DFT results

Q: What does r2SCAN give for Ti(SeO3)2 in P21/c?
A: The density is 3.94 g cm⁻³, the ΔE vs. competing phases is -55 meV per atom and the E<sub>coh</sub> is 4.61 eV per atom.

Task: estimate the r2SCAN result for MnFeSi2 in Immm.
Answer: density 5.64 g cm⁻³, ΔE vs. competing phases 103 meV per atom, E<sub>coh</sub> 4.54 eV per atom and density of states at the Fermi level 0.45 per eV per atom

Task: estimate the r2SCAN+rVV10 result for Mo<sub>3</sub>MgS<sub>4</sub> in #2.
Answer: density 5.22 g cm⁻³, ΔE vs. competing phases -9 meV per atom and E<sub>coh</sub> 5.01 eV per atom

Q: What does r2SCAN give for NbBO<sub>4</sub> in #82?
A: The density is 2.62 g cm⁻³, the ΔE vs. competing phases is 161 meV per atom and the E<sub>coh</sub> is 6.63 eV per atom.
Experimentally, NbBO4 (zircon type, I41/amd) has a density of 5.27 g/cm³ (X-ray density).

Task: estimate the r2SCAN result for CrScC<sub>2</sub> in #62.
Answer: density 4.86 g cm⁻³, ΔE vs. competing phases 99 meV per atom, E<sub>coh</sub> 5.98 eV per atom and density of states at the Fermi level 0.47 per eV per atom

Q: What does r2SCAN give for β-GaN (nonmagnetic calculation)?
A: The density is 6.09 g cm⁻³ and the E<sub>coh</sub> is 4.43 eV per atom.
As measured, GaN (P63mc) has a cohesive energy of 4.48 eV per atom (printed per chemical bond, four bonds per atom pair). As measured, GaN (zincblende, F-43m) has a density of 6.095 g/cm³.

Q: What does r2SCAN+rVV10 give for Na<sub>2</sub>Cu(C<sub>3</sub>H<sub>2</sub>O<sub>3</sub>N<sub>3</sub>)<sub>4</sub>·6H<sub>2</sub>O in #2?
A: The density is 2.06 g cm⁻³, the ΔE vs. competing phases is 18 meV per atom and the E<sub>coh</sub> is 4.78 eV per atom.

Q: What does r2SCAN give for Cu<sub>2</sub>Sc<sub>7</sub>Te<sub>2</sub> in #44?
A: The density is 4.76 g cm⁻³, the ΔE vs. competing phases is 18 meV per atom, the E<sub>coh</sub> is 4.28 eV per atom and the density of states at the Fermi level is 0.76 per eV per atom.

Task: estimate the r2SCAN+rVV10 result for Ba2TmInSe5 in Cmc21, #36.
Answer: density 5.99 g cm⁻³ and ΔE vs. competing phases -6 meV per atom

Q: What does r2SCAN+rVV10 give for In<sub>15</sub>TaAs<sub>16</sub> in #217?
A: The density is 5.75 g cm⁻³, the ΔE vs. competing phases is 80 meV per atom, the E<sub>coh</sub> is 3.33 eV per atom and the density of states at the Fermi level is 0.03 per eV per atom.

Q: What does r2SCAN give for V3GaC2 in P63/mmc?
A: The density is 6.31 g cm⁻³, the ΔE vs. competing phases is -4 meV per atom, the E<sub>coh</sub> is 5.95 eV per atom and the density of states at the Fermi level is 0.57 per eV per atom.

Task: estimate the PBEsol result for Sc<sub>2</sub>AsS in #166.
Answer: density 4.43 g cm⁻³, ΔE vs. competing phases 7 meV per atom and density of states at the Fermi level 0.38 per eV per atom

Task: estimate the r2SCAN result for Hf15NbO32 in P1.
Answer: density 9.86 g cm⁻³, ΔE vs. competing phases 9 meV per atom and E<sub>coh</sub> 7.75 eV per atom

Q: What does r2SCAN+rVV10 give for scheelite-type WBaO<sub>4</sub> in #88?
A: The density is 6.45 g cm⁻³, the ΔE vs. competing phases is -67 meV per atom and the E<sub>coh</sub> is 6.57 eV per atom.
As measured, it has a density of 6.35 g/cm³ (tetragonal).

Task: estimate the r2SCAN result for tetragonal Ta<sub>2</sub>Bi<sub>2</sub>SrO<sub>9</sub>.
Answer: density 8.92 g cm⁻³, ΔE vs. competing phases 21 meV per atom and E<sub>coh</sub> 5.97 eV per atom
Experimentally, Ta2Bi2SrO9 (Cmc21) has a density of 8.801 g/cm³ (from XRD lattice parameters).

Q: What does r2SCAN+rVV10 give for Bi<sub>3</sub>Cd<sub>2</sub>Sr<sub>2</sub> in #12?
A: The density is 7.47 g cm⁻³, the ΔE vs. competing phases is 2 meV per atom, the E<sub>coh</sub> is 2.68 eV per atom and the density of states at the Fermi level is 0.01 per eV per atom.